At the r2SCAN level, tetragonal As5 Ca2 Ni6 (I4/mmm, #139) shows a states at the Fermi level of 0.61 per eV per atom.

According to r2SCAN, monoclinic Ca2 In3 Mg1 Pt2 (Cm, #8) has a states at the Fermi level of 0.44 per eV per atom.